With PBEsol on r²SCAN+rVV10 geometries, we obtain for anatase TiO2:In,Sb (1 In and 1 Sb at Ti sites, 16-formula-unit cell) (lowest-energy configuration found, zero stress, space group P1, axes of the ideal anatase cell with a ≤ b) (remark: this method missed its lab check) an optical relative permittivity parallel to a of 6.40, a high-frequency dielectric constant along b of 6.29 and a high-frequency relative permittivity parallel to the c axis of 5.91. Calculations on Nd/Al co-doped CaTiO3 perovskite (6 Nd replacing Ca and 6 Al replacing Ti per 8 f.u.) (1 SQS cell, unstressed, sp. gr. Pm, apc ≤ bpc ≤ cpc) with PBEsol on r²SCAN+rVV10 geometries (remark: this method missed its lab check) yield an optical relative permittivity parallel to a of 4.88, a high-frequency dielectric constant along b of 4.90 and a high-frequency relative permittivity parallel to the c axis of 4.87. Calculations on Sr/Hf co-doped BaTiO3 perovskite (1 Sr replacing Ba and 1 Hf replacing Ti per 8 f.u.) (single quasirandom supercell, fully relaxed at zero pressure, R3m phase, pseudocubic lattice parameters a ≤ b ≤ c) with PBEsol (remark: the same calculation in PBEsol on the r2SCAN+rVV10 structure missed its lab check) yield an optical relative permittivity parallel to a of 5.73, a high-frequency dielectric constant along b of 5.73 and a high-frequency relative permittivity parallel to the c axis of 5.73. With PBEsol on r²SCAN+rVV10 geometries, we obtain for perovskite KTaO3 with 1 Nb for Ta in 8 formula units (stress-free, space group R3m, pseudocubic axes a ≤ b ≤ c) (remark: this method missed its lab check) an optical relative permittivity parallel to a of 5.54, a high-frequency dielectric constant along b of 5.54 and a high-frequency relative permittivity parallel to the c axis of 5.54. Calculations on the 8-formula-unit SrZrO3 perovskite supercell with 1 Zn substituted for Sr (unstressed, Pm symmetry, axes ordered a ≤ b ≤ c (pseudocubic)) with PBEsol (remark: the same calculation in PBEsol on the r2SCAN+rVV10 structure missed its lab check) yield an optical relative permittivity parallel to a of 4.76, a high-frequency dielectric constant along b of 4.66 and a high-frequency relative permittivity parallel to the c axis of 4.64. Calculations on the 8-formula-unit SrZrO3 perovskite supercell with 4 Hf substituted for Zr (single quasirandom supercell, fully relaxed at zero pressure, P-1 phase, pseudocubic lattice parameters a ≤ b ≤ c) with LDA (remark: the same calculation in PBEsol on the r2SCAN+rVV10 structure missed its lab check) yield an optical relative permittivity parallel to a of 4.54, a high-frequency dielectric constant along b of 4.58 and a high-frequency relative permittivity parallel to the c axis of 4.58. With PBEsol on r²SCAN+rVV10 geometries, we obtain for Sr4Ti3O10:Zr (Ruddlesden-Popper structure, 2 Zr in place of Ti per 2 f.u.) (lowest-energy arrangement found, stress-free, space group P21/c, axes of the ideal Ruddlesden-Popper cell with a ≤ b) (remark: this method missed its lab check; the Ruddlesden-Popper cell can't hold tilts that may lower it) an optical relative permittivity parallel to a of 5.22, a high-frequency dielectric constant along b of 5.22 and a high-frequency relative permittivity parallel to the c axis of 5.10. Calculations on rutile TiO2 with 1 Ga for Ti and 1 interstitial Li in 16 formula units (lowest arrangement found, stress-free, space group Cm, the ideal rutile cell's axes a ≤ b) with PBEsol on r²SCAN+rVV10 geometries (remark: this method missed its lab check; the rutile cell can't hold a distortion that may lower it) yield an optical relative permittivity parallel to a of 6.67, a high-frequency dielectric constant along b of 6.67 and a high-frequency relative permittivity parallel to the c axis of 8.05. With LDA, we obtain for anatase TiO2 with 4 Sb for Ti and 1 Ti vacancy in 12 formula units (lowest arrangement found, stress-free, space group P1, the ideal anatase cell's axes a ≤ b) (remark: the same calculation in PBEsol on the r2SCAN+rVV10 structure missed its lab check) an optical relative permittivity parallel to a of 5.24, a high-frequency dielectric constant along b of 5.25 and a high-frequency relative permittivity parallel to the c axis of 5.09. Calculations on perovskite BaZrO3 with 1 Zr vacancy and 2 O vacancies in 8 formula units (lowest arrangement found, stress-free, space group Pm, pseudocubic axes a ≤ b ≤ c) with LDA (remark: the same calculation in PBEsol on the r2SCAN+rVV10 structure missed its lab check) yield an optical relative permittivity parallel to a of 4.63, a high-frequency dielectric constant along b of 4.64 and a high-frequency relative permittivity parallel to the c axis of 4.66. Calculations on 8-formula-unit perovskite BaTiO3 supercell with 1 La_Ba and 1 K_Ba (lowest-energy configuration found, zero stress, space group Cm, pseudocubic axes with a ≤ b ≤ c) with PBEsol on r²SCAN+rVV10 geometries (remark: this method missed its lab check) yield an optical relative permittivity parallel to a of 6.10, a high-frequency dielectric constant along b of 6.10 and a high-frequency relative permittivity parallel to the c axis of 6.04. With PBEsol, we obtain for La-doped rutile TiO2 with 2 La replacing Ti and 2 interstitial Li per 8 formula units (most stable ordering identified (P1), optimized at zero stress, undistorted rutile axes labeled so that a ≤ b) (remark: the same calculation in PBEsol on the r2SCAN+rVV10 structure missed its lab check; the rutile cell is partly reconstructed) an optical relative permittivity parallel to a of 4.92, a high-frequency dielectric constant along b of 4.80 and a high-frequency relative permittivity parallel to the c axis of 5.08. With LDA, we obtain for Er-doped rutile TiO2 with 1 Er replacing Ti and 1 interstitial H per 16 formula units (most stable ordering identified (P1), optimized at zero stress, undistorted rutile axes labeled so that a ≤ b) (remark: the same calculation in PBEsol on the r2SCAN+rVV10 structure missed its lab check; the rutile cell can't hold a distortion that may lower it) an optical relative permittivity parallel to a of 6.95, a high-frequency dielectric constant along b of 6.99 and a high-frequency relative permittivity parallel to the c axis of 8.16. Calculations on rock-salt MgO with 2 B on Mg sites and 1 Mg vacancy in a 16-formula-unit supercell (lowest arrangement found, stress-free, space group Fmm2, pseudocubic axes a ≤ b ≤ c) with PBEsol on r²SCAN+rVV10 geometries (remark: this method missed its lab check) yield an optical relative permittivity parallel to a of 3.07, a high-frequency dielectric constant along b of 3.07 and a high-frequency relative permittivity parallel to the c axis of 3.09. With PBEsol, we obtain for the perovskite phase of RbNbO3 (stress-free, space group Amm2, pseudocubic axes a ≤ b ≤ c) (remark: the same calculation in PBEsol on the r2SCAN+rVV10 structure missed its lab check; the perovskite cell is probably only metastable; one mode may be slightly unstable) an optical relative permittivity parallel to a of 5.93, a high-frequency dielectric constant along b of 5.05 and a high-frequency relative permittivity parallel to the c axis of 5.05. With PBEsol on r²SCAN+rVV10 geometries, we obtain for perovskite SrHfO3 with 1 In for Hf and 1 Nb for Hf in 8 formula units (lowest arrangement found, stress-free, space group P-1, pseudocubic axes a ≤ b ≤ c) (remark: this method missed its lab check) an optical relative permittivity parallel to a of 4.53, a high-frequency dielectric constant along b of 4.56 and a high-frequency relative permittivity parallel to the c axis of 4.53. With PBEsol, we obtain for Bi/Sc co-doped BaTiO3 perovskite (1 Bi replacing Ba and 1 Sc replacing Ti per 8 f.u.) (single quasirandom supercell, fully relaxed at zero pressure, R3m phase, pseudocubic lattice parameters a ≤ b ≤ c) (remark: the same calculation in PBEsol on the r2SCAN+rVV10 structure missed its lab check) an optical relative permittivity parallel to a of 5.84, a high-frequency dielectric constant along b of 5.84 and a high-frequency relative permittivity parallel to the c axis of 5.84. Calculations on RP Sr5Zr4O13 (Cmc21, zero stress, ideal RP cell axes, a ≤ b) with PBEsol (remark: the same calculation in PBEsol on the r2SCAN+rVV10 structure missed its lab check) yield an optical relative permittivity parallel to a of 4.51, a high-frequency dielectric constant along b of 4.51 and a high-frequency relative permittivity parallel to the c axis of 4.46. Calculations on Y/F co-doped SrZrO3 perovskite (1 Y replacing Zr and 1 F replacing O per 8 f.u.) (zero-stress geometry in P1, lowest-energy atomic arrangement found, axes chosen so that apc ≤ bpc ≤ cpc) with PBEsol on r²SCAN+rVV10 geometries (remark: this method missed its lab check) yield an optical relative permittivity parallel to a of 4.42, a high-frequency dielectric constant along b of 4.53 and a high-frequency relative permittivity parallel to the c axis of 4.53. With LDA, we obtain for the 8-formula-unit SrHfO3 perovskite supercell with 1 Cd substituted for Sr (stress-free P-4m2 crystal, a ≤ b ≤ c along the pseudocubic cell edges) (remark: the same calculation in PBEsol on the r2SCAN+rVV10 structure missed its lab check) an optical relative permittivity parallel to a of 4.51, a high-frequency dielectric constant along b of 4.51 and a high-frequency relative permittivity parallel to the c axis of 4.65. Calculations on rutile TiO2 with 4 Ti replaced by Zn and 8 by Ta in a supercell of 12 formula units (most favorable arrangement found, cell and ions relaxed, space group P42/mnm, axes referred to ideal rutile, a ≤ b) with LDA (remark: the same calculation in PBEsol on the r2SCAN+rVV10 structure missed its lab check) yield an optical relative permittivity parallel to a of 5.57, a high-frequency dielectric constant along b of 5.57 and a high-frequency relative permittivity parallel to the c axis of 5.97. Calculations on RP Ca4Zr3O10 (epitaxial (001) film at -2% misfit strain, P21/c symmetry, axes referred to the undistorted Ruddlesden-Popper cell, a ≤ b) with PBEsol (remark: the same calculation in PBEsol on the r2SCAN+rVV10 structure missed its lab check; the Ruddlesden-Popper cell can't hold tilts that may lower it) yield an optical relative permittivity parallel to a of 4.48, a high-frequency dielectric constant along b of 4.48 and a high-frequency relative permittivity parallel to the c axis of 4.40. With PBEsol, we obtain for perovskite SrZrO3 with 1 Sc substituting for Zr and 1 H interstitial per 8 formula units (zero-stress geometry in P1, lowest-energy atomic arrangement found, axes chosen so that apc ≤ bpc ≤ cpc) (remark: the same calculation in PBEsol on the r2SCAN+rVV10 structure missed its lab check) an optical relative permittivity parallel to a of 4.63, a high-frequency dielectric constant along b of 4.62 and a high-frequency relative permittivity parallel to the c axis of 4.54. With LDA, we obtain for the 8-formula-unit CaTiO3 perovskite supercell with 1 Ce substituted for Ti (zero stress, P1, pseudocubic a ≤ b ≤ c) (remark: the same calculation in PBEsol on the r2SCAN+rVV10 structure missed its lab check) an optical relative permittivity parallel to a of 5.96, a high-frequency dielectric constant along b of 5.89 and a high-frequency relative permittivity parallel to the c axis of 5.85.